First-principles data

Within rev-vdW-DF2//r²SCAN+rVV10, the etch step (*CH2)2(*O)SiF + HF(g) + H2O(g) → (*CH2)2SiF2 + *OH + H2O(g) (HF breaking the Si-O back bond, with H2O as the proton's relay; CH2 in place of two of the site's O neighbours) on single-silanol-terminated (101) surface of α-cristobalite SiO2 with a hydroxyl density of 4.9 nm⁻² (A_cell = 1.63 nm²) (remark: not checked against measurements; a better way to the gas may need less) is found to have a desorption energy of the gaseous product of 0.64 eV.